At the DFT (r2SCAN) level, MnNi₅S in P4/mmm shows a states at the Fermi level of 0.40 per eV per atom. At the r2SCAN+U level, NaMo(SO₄)₂ in P-3 shows an electron mass (in the ab plane) of 6.4 m_e. At the r2SCAN+rVV10 level, Ca₃GeTe₄ in Pmn2₁ shows a computed band gap of 1.75 eV. At the DFT (r2SCAN) level, MgCoGa₅ in P4/mmm shows a colour CIELAB (L*) of 84, a colour CIELAB (a*) of 3, a colour CIELAB (b*) of -2 and a colour CIELAB (C*) of 4.